Computed values

Formula & Symmetry & System & Method & Remark & Result \\
\hline
ZnIn2GeN4 & Fmm2 & - & hybrid DFT (HSE06) & - & median optical transition energy 7.350 eV \\
InMg$_{2}$N (11$\bar{2}$0) surface & P6$_{3}$/mmc, hexagonal & film 6.4 angstroms in thickness & DFT (PBEsol) & doubtful: the cells may differ in a second way, such as a distortion that only some of them made, so their differences needn't come from the stated change & electron work function 3.6 eV \\